DFT results

According to MS2, a Se dopant on a S site in Pb2SnSTe2 (P-3m1, no. 164) (1 out of 4) (remark: doubtful: it includes the strain energy of another functional's geometry) has a substitution energy of 0.0 eV.
According to r2SCAN+SOC, a P dopant on a B site in BaIrRhB2 (I-4m2, no. 119) (1 out of 10) (remark: doubtful: it includes the strain energy of another functional's geometry) has a substitution energy of -1.2 eV.
At the DFT-HSE06 level, Pt substituting for Au in BaAu4Bi (F-43m) (1 in 16) shows a substitution energy of 0.0 eV.
At the SevenNet-0 (machine-learned potential) level, a F dopant on a S site (6-fold site) in Nb3S4 (P63/m, no. 176) (1 out of 16) shows a substitution energy of -0.5 eV.
According to DFT-PBEsol, a Nb dopant on a Hf site in a sheet of HfSHBr (1 out of 9) has a substitution energy of 2.7 eV.
According to AM05, a Cd dopant on a Ga site in Na5GaGe2 (P21/m, no. 11) (1 out of 4) (remark: doubtful: it includes the strain energy of another functional's geometry) has a substitution energy of 0.7 eV.
At the DFT-PBEsol level, a Ga dopant on a Zn site (site 3 of 3) in SrZn11 (I41/amd, no. 141) (1 out of 22) shows a substitution energy of 0.1 eV.
According to AM05, a Ga dopant on a Si site in dipalladium silicide (Fm-3m, no. 225) (1 out of 8) (remark: doubtful: it includes the strain energy of another functional's geometry) has a substitution energy of 0.3 eV.
According to DFT-r2SCAN, a Ca dopant on an In site (11-fold site) in Pd2In3 (P-3m1, no. 164) (1 out of 18) has a substitution energy of -0.3 eV.
At the DFT-PBEsol level, C substituting for N (next to 3 Hf and 3 Nb) in HfNbN2 (P-6m2) (1 in 24) shows a substitution energy of 1.5 eV.
At the SCAN+rVV10 level, a Cr dopant on a vanadium site in tetragonal scheelite bismuth vanadium tetraoxide (I41/a, no. 88) (1 out of 4) (remark: doubtful: it includes the strain energy of another functional's geometry) shows a substitution energy of 3.0 eV.
At the DFT-PBEsol level, Se substituting for As (next to 4 Al) in Ga3Al2As3Sb2 (C2) (1 in 9) (remark: doubtful) shows a substitution energy of 0.2 eV.
At the SevenNet-0 (machine-learned potential) level, Li substituting for Si in Ir3Si (I4/mcm) (1 in 8) shows a substitution energy of 0.8 eV.
According to DFT-r2SCAN, a Zn dopant on a Ga site (site 2 of 3) in Ca2PtPd3Ga4 (C222, no. 21) (1 out of 12) (remark: doubtful: it includes the strain energy of another functional's geometry) has a substitution energy of 0.3 eV.
At the DFT-r2SCAN level, a Mo dopant on a Cr site in Cr2Pt9Cu (P4/mmm, no. 123) (1 out of 8) (remark: doubtful: it includes the strain energy of another functional's geometry) shows a substitution energy of -0.3 eV.
At the DFT-HSE06 level, a vanadium dopant on a Hf site in HfAsP (P4/nmm, no. 129) (1 out of 8) shows a substitution energy of 1.8 eV.